{"compound": "Ba3Ag4As4", "space_group": "Immm", "method": "r²SCAN+rVV10", "volume-normalized absorption cross section of a small nanosphere in water (400–700 nm) [μm²/μm³]": 8.9, "volume-normalized absorption cross section of a small nanosphere in water (700–1350 nm) [μm²/μm³]": 3.2}
{"compound": "HfZrPt", "space_group": "P4/mmm", "method": "r²SCAN", "volume-normalized absorption cross section of a small nanosphere in water (400–700 nm) [μm²/μm³]": 13, "volume-normalized absorption cross section of a small nanosphere in water (700–1350 nm) [μm²/μm³]": 4.8}